Calculated properties

When the (1 0 0) face of V2Sn (I4/mmm, No. 139) (4.8 Å slab) is calculated with r²SCAN, the mean distance to the nearest neighbour is 2.501 Å, the distance between the film's outermost nuclei is 3.942 Å and the shortest distance between two atoms is 2.388 Å.

We ran r2SCAN+D3(BJ) on a sheet of CuAsSe2 (Pnma, No. 62) (2 monolayers) and found that its mean distance to the nearest neighbour is 2.358 Å, its height between the outermost atoms is 12.60 Å and its mean spacing of the layers is 7.395 Å.

When the (10-11) surface of SrOs2O6 (P-31m) (10.2 Å film) is calculated with r²SCAN, the mean distance to the nearest neighbour is 1.935 Å, the distance between the film's outermost nuclei is 9.274 Å and the shortest distance between two atoms is 1.748 Å.

We ran r²SCAN on the (1 1 0) face of TiTaCo2 (P4/mmm, No. 123) (6.0 Å slab) and found that its mean distance to the nearest neighbour is 2.495 Å, its distance between the film's outermost nuclei is 4.317 Å and its shortest distance between two atoms is 2.414 Å.